Simulation summary

r²SCAN gives CaYTe2 (#227) a density ρ of 5.22 g/cc, an energy relative to competing phases of 30 meV atom⁻¹, a cohesive energy Ec of 4.40 eV atom⁻¹ and a total density of states (TDOS) at EF of 0.45 per eV per atom.

r2SCAN+rVV10 gives K15Bi17O32 (#5) a density ρ of 6.52 g/cc, an energy relative to competing phases of 34 meV atom⁻¹ and a cohesive energy Ec of 3.80 eV atom⁻¹.

r2SCAN+rVV10 predicts that Ca2PrAs2Br (P-3m1) has a density ρ of 4.47 g/cc and an energy relative to competing phases of 20 meV atom⁻¹.

r2SCAN+rVV10 gives CsAgSe (#129) a density ρ of 5.94 g/cc, an energy relative to competing phases of 27 meV atom⁻¹ and a cohesive energy Ec of 3.00 eV atom⁻¹.

r2SCAN+rVV10 gives Pt2CuSn2 (#164) a density ρ of 12.46 g/cc, a cohesive energy Ec of 5.04 eV atom⁻¹ and a total density of states (TDOS) at EF of 0.24 per eV per atom.

r2SCAN+rVV10 gives Tl3PbZrTe4I (#76) a density ρ of 7.39 g/cc, an energy relative to competing phases of 38 meV atom⁻¹ and a cohesive energy Ec of 3.40 eV atom⁻¹.

r²SCAN gives Ca3AlN (#221) a density ρ of 2.28 g/cc, an energy relative to competing phases of 78 meV atom⁻¹, a cohesive energy Ec of 3.52 eV atom⁻¹ and a total density of states (TDOS) at EF of 0.60 per eV per atom.

r²SCAN predicts that trirutile Al2TeO6 has a density ρ of 5.32 g/cc and a cohesive energy Ec of 5.32 eV atom⁻¹.

r2SCAN+rVV10 gives CsCu2VTe4 (C2) a density ρ of 5.60 g/cc, an energy relative to competing phases of -4 meV atom⁻¹ and a cohesive energy Ec of 3.54 eV atom⁻¹.

r²SCAN predicts that spinel magnesium gallium oxide (#227) has a density ρ of 5.22 g/cc, an energy relative to competing phases of 20 meV atom⁻¹ and a cohesive energy Ec of 5.05 eV atom⁻¹. When it is measured, the density is 5.298 g/cm³ (spinel, X-ray density).

r²SCAN predicts that CdSn12Te10S3 (#146) has a density ρ of 5.96 g/cc, an energy relative to competing phases of 53 meV atom⁻¹ and a cohesive energy Ec of 3.05 eV atom⁻¹.

r2SCAN+rVV10 predicts that ordered Mg0.5Cd0.5Sb (#19) has a density ρ of 5.53 g/cc, an energy relative to competing phases of 25 meV atom⁻¹ and a cohesive energy Ec of 2.41 eV atom⁻¹.

r²SCAN gives OsRh3Be16Al4 (P3m1) a density ρ of 5.49 g/cc, an energy relative to competing phases of -6 meV atom⁻¹, a cohesive energy Ec of 4.69 eV atom⁻¹ and a total density of states (TDOS) at EF of 0.12 per eV per atom.

r²SCAN predicts that YWB4 (#191) has a density ρ of 8.72 g/cc, an energy relative to competing phases of 156 meV atom⁻¹, a cohesive energy Ec of 6.62 eV atom⁻¹ and a total density of states (TDOS) at EF of 0.24 per eV per atom.

r2SCAN+rVV10 gives ErSCl (Pmmn) a density ρ of 5.05 g/cc and an energy relative to competing phases of -3 meV atom⁻¹.

r²SCAN gives ZrTi2Mo (#225) a density ρ of 6.57 g/cc, an energy relative to competing phases of 159 meV atom⁻¹, a cohesive energy Ec of 5.06 eV atom⁻¹ and a total density of states (TDOS) at EF of 1.25 per eV per atom.

r²SCAN gives LaCI (#12) a density ρ of 5.20 g/cc, a cohesive energy Ec of 5.37 eV atom⁻¹ and a total density of states (TDOS) at EF of 0.32 per eV per atom.

SCAN gives pyrochlore bismuth ruthenium oxide a density ρ of 8.83 g/cc and a total density of states (TDOS) at EF of 0.24 per eV per atom.

r2SCAN+U gives Sr2NiO3 (#71) a density ρ of 5.53 g/cc and an energy relative to competing phases of 46 meV atom⁻¹.

r²SCAN gives Cr2ZrVO6 (#146) a density ρ of 5.34 g/cc and a cohesive energy Ec of 6.19 eV atom⁻¹.

r²SCAN gives Co7As (#187) a density ρ of 9.13 g/cc, an energy relative to competing phases of 124 meV atom⁻¹, a cohesive energy Ec of 4.42 eV atom⁻¹ and a total density of states (TDOS) at EF of 0.82 per eV per atom.

r²SCAN predicts that NiBe6 (#148) has a density ρ of 3.25 g/cc, an energy relative to competing phases of 85 meV atom⁻¹, a cohesive energy Ec of 4.05 eV atom⁻¹ and a total density of states (TDOS) at EF of 0.25 per eV per atom.

r²SCAN predicts that CaLu3CO3 (#221) has a density ρ of 9.61 g/cc, an energy relative to competing phases of 11 meV atom⁻¹, a cohesive energy Ec of 6.47 eV atom⁻¹ and a total density of states (TDOS) at EF of 0.16 per eV per atom.

r2SCAN+rVV10 predicts that MgMoSeO6 (#18) has a density ρ of 4.44 g/cc, an energy relative to competing phases of 50 meV atom⁻¹ and a cohesive energy Ec of 4.98 eV atom⁻¹.

r²SCAN predicts that CaRhAl4As2 (#166) has a density ρ of 4.18 g/cc, a cohesive energy Ec of 4.30 eV atom⁻¹ and a total density of states (TDOS) at EF of 0.10 per eV per atom.

r2SCAN+rVV10 predicts that ordered GeTe0.75S0.25 (#166) has a density ρ of 5.45 g/cc, an energy relative to competing phases of 23 meV atom⁻¹ and a cohesive energy Ec of 3.46 eV atom⁻¹.

r²SCAN predicts that johachidolite CaAlB3O7 has a density ρ of 3.45 g/cc, an energy relative to competing phases of -5 meV atom⁻¹ and a cohesive energy Ec of 6.63 eV atom⁻¹. Experimentally, it has a density of 3.37 g/cm³ (johachidolite, measured specific gravity).

optB86b-vdW gives antimony telluride iodide (#62) a density ρ of 5.91 g/cc and an energy relative to competing phases of 9 meV atom⁻¹. As measured, SbTeI (Pnma) has a density of 5.96 g/cm³ (298 K, X-ray).

r2SCAN+rVV10 predicts that Ar2CrF10 (#166) has a density ρ of 2.50 g/cc, an energy relative to competing phases of 188 meV atom⁻¹ and a cohesive energy Ec of 1.97 eV atom⁻¹.

rev-vdW-DF2 gives diarsenic tritelluride (#194) (non-spin-polarized) a density ρ of 6.26 g/cc and a total density of states (TDOS) at EF of 0.001 per eV per atom. As measured, As2Te3 (monoclinic, C2/m) has a density of 6.25 g/cm³.

r²SCAN gives CdF2 (P42/mnm) a density ρ of 5.45 g/cc, an energy relative to competing phases of 47 meV atom⁻¹ and a cohesive energy Ec of 3.36 eV atom⁻¹. Experimentally, CdF2 (CaF2 type, Fm-3m) has a density of 6.351 g/cm³ (powder, 303 K, X-ray diffraction). Experimentally, CdF2 (Fm-3m) has a cohesive energy of 3.32 eV per atom (heats of formation).

r²SCAN gives ordered AgIn0.5Ga0.5O2 (#164) a density ρ of 7.23 g/cc, an energy relative to competing phases of 49 meV atom⁻¹ and a cohesive energy Ec of 4.08 eV atom⁻¹.